First-principles data

- vacant Ga site near the interface of an amorphous Al2O3 overlayer on amorphous InGa3Zn2O8, 2.2 Å into the a-InGa3Zn2O8 from interface 1: TASK (remark: one site in one model; the glass itself may hold the carrier; the defect moves or rebonds away from this site; includes a wider rearrangement of the stack; the same calculation in HSE06 missed its lab check) transition level above valence band of amorphous InGa3Zn2O8 (-1/-3) 0.65 eV
- missing O atom with N added, near the boundary of amorphous HfO2 on amorphous InGa3Zn2O8, 6.3 Å into the a-InGa3Zn2O8 from interface 1: DFT (r2SCAN) (remark: one site in one model; the glass itself may hold the carrier; the same calculation in HSE06 missed its lab check) transition level above valence band of amorphous InGa3Zn2O8 (+1/0) 0.56 eV, transition level above valence band of amorphous InGa3Zn2O8 (0/-1) 0.98 eV